{"formula": "KTa2Te4", "sg": "C2/m", "case": "wavelength: 1550, thickness: 10", "xc": "r²SCAN, for the best-conducting or the mean polarisation", "remark": "above a zero of ε1 at 0.44 eV that is too damped to count", "first plasmon energy Ep (best-conducting or mean polarisation) [eV]": 16.30}
{"formula": "Mn3CoSi4", "sg": "R3", "xc": "r²SCAN, for the best-conducting or the mean polarisation", "remark": "above a zero of ε1 at 0.23 eV that is too damped to count", "first plasmon energy Ep (best-conducting or mean polarisation) [eV]": 21.96}
{"formula": "Tm4B3C4", "sg": "P-1", "xc": "r²SCAN, for the best-conducting or the mean polarisation", "remark": "above a zero of ε1 at 1.61 eV that is too damped to count", "first plasmon energy Ep (best-conducting or mean polarisation) [eV]": 18.46}
{"formula": "Zr4Zn2O", "sg": "Fd-3m", "xc": "r²SCAN, for the best-conducting or the mean polarisation", "remark": "above a zero of ε1 at 0.55 eV that is too damped to count", "first plasmon energy Ep (best-conducting or mean polarisation) [eV]": 15.84}
{"formula": "Hf3C2As", "sg": "P6_3/mmc", "case": "wavelength: 550, thickness: 10", "xc": "r²SCAN, for the best-conducting or the mean polarisation", "remark": "above a zero of ε1 at 1.33 eV that is too damped to count", "first plasmon energy Ep (best-conducting or mean polarisation) [eV]": 20.93}
{"formula": "Ba2ScAs2", "sg": "Ibam", "case": "wavelength: 633, thickness: 10", "xc": "PBEsol, for the best-conducting or the mean polarisation", "remark": "above a zero of ε1 at 0.87 eV that is too damped to count", "first plasmon energy Ep (best-conducting or mean polarisation) [eV]": 9.74}
{"formula": "K2AuGa", "sg": "R3m", "xc": "r²SCAN, for the best-conducting or the mean polarisation", "first plasmon energy Ep (best-conducting or mean polarisation) [eV]": 4.33}
{"formula": "V-phase Sc2AlSi2", "xc": "r²SCAN, for the best-conducting or the mean polarisation", "remark": "above a zero of ε1 at 0.62 eV that is too damped to count", "first plasmon energy Ep (best-conducting or mean polarisation) [eV]": 16.47}
{"formula": "RuSn2", "sg": "I4/mcm", "xc": "r²SCAN, for the best-conducting or the mean polarisation", "remark": "above a zero of ε1 at 2.06 eV that is too damped to count", "first plasmon energy Ep (best-conducting or mean polarisation) [eV]": 15.88}
{"formula": "Ta3Al", "sg": "Pm-3n", "xc": "r²SCAN, for the best-conducting or the mean polarisation", "remark": "above a zero of ε1 at 1.17 eV that is too damped to count", "first plasmon energy Ep (best-conducting or mean polarisation) [eV]": 19.71}
{"formula": "Fe2Co3Al", "sg": "Cmmm", "xc": "r²SCAN, for the best-conducting or the mean polarisation", "remark": "above a zero of ε1 at 1.12 eV that is too damped to count", "first plasmon energy Ep (best-conducting or mean polarisation) [eV]": 17.44}
{"formula": "HoSnBi", "sg": "Cmcm", "xc": "r²SCAN+rVV10, for the best-conducting or the mean polarisation", "first plasmon energy Ep (best-conducting or mean polarisation) [eV]": 14.29}
{"formula": "Hf5Al2C3", "sg": "R-3m", "xc": "r²SCAN, for the best-conducting or the mean polarisation", "remark": "above a zero of ε1 at 1.65 eV that is too damped to count", "first plasmon energy Ep (best-conducting or mean polarisation) [eV]": 17.90}
{"formula": "Ac5GaTe4", "sg": "I4/m", "xc": "r²SCAN+rVV10, for the best-conducting or the mean polarisation", "remark": "above a zero of ε1 at 1.05 eV that is too damped to count", "first plasmon energy Ep (best-conducting or mean polarisation) [eV]": 11.21}
{"formula": "ScZr3", "sg": "P6_3/mmc", "xc": "r²SCAN, for the best-conducting or the mean polarisation", "remark": "above a zero of ε1 at 0.61 eV that is too damped to count", "first plasmon energy Ep (best-conducting or mean polarisation) [eV]": 9.17}
{"formula": "Sb3SiSe6", "sg": "R3", "case": "wavelength: 1400, thickness: 10", "xc": "r²SCAN, for the best-conducting or the mean polarisation", "remark": "above a zero of ε1 at 0.44 eV that is too damped to count", "first plasmon energy Ep (best-conducting or mean polarisation) [eV]": 17.61}
{"formula": "Pt2SnBi3", "sg": "P2_1", "xc": "r²SCAN+rVV10, for the best-conducting or the mean polarisation", "remark": "above a zero of ε1 at 0.86 eV that is too damped to count", "first plasmon energy Ep (best-conducting or mean polarisation) [eV]": 14.41}
{"formula": "Li3Nb4VO12", "sg": "P1", "xc": "r²SCAN, for the best-conducting or the mean polarisation", "remark": "above a zero of ε1 at 0.78 eV that is too damped to count", "first plasmon energy Ep (best-conducting or mean polarisation) [eV]": 22.96}
{"formula": "Zr3AlO", "sg": "Cmcm", "xc": "r²SCAN, for the best-conducting or the mean polarisation", "remark": "above a zero of ε1 at 1.47 eV that is too damped to count", "first plasmon energy Ep (best-conducting or mean polarisation) [eV]": 16.19}
{"formula": "La3P2Te", "sg": "C2/m", "xc": "r²SCAN, for the best-conducting or the mean polarisation", "first plasmon energy Ep (best-conducting or mean polarisation) [eV]": 1.16}
{"formula": "Ti5Mo3", "sg": "Pmm2", "xc": "r²SCAN, for the best-conducting or the mean polarisation", "remark": "above a zero of ε1 at 2.90 eV that is too damped to count", "first plasmon energy Ep (best-conducting or mean polarisation) [eV]": 11.22}
{"formula": "Nb8RhSi2Sb4", "sg": "I-42m", "xc": "r²SCAN, for the best-conducting or the mean polarisation", "remark": "above a zero of ε1 at 0.63 eV that is too damped to count", "first plasmon energy Ep (best-conducting or mean polarisation) [eV]": 19.68}
{"formula": "Mn2Al", "sg": "I4/mmm", "xc": "r²SCAN+rVV10, for the best-conducting or the mean polarisation", "remark": "above a zero of ε1 at 2.21 eV that is too damped to count", "first plasmon energy Ep (best-conducting or mean polarisation) [eV]": 16.44}
{"formula": "Cu3SiTe4", "sg": "I-42m", "xc": "r²SCAN+rVV10, for the best-conducting or the mean polarisation", "remark": "above a zero of ε1 at 1.22 eV that is too damped to count", "first plasmon energy Ep (best-conducting or mean polarisation) [eV]": 16.11}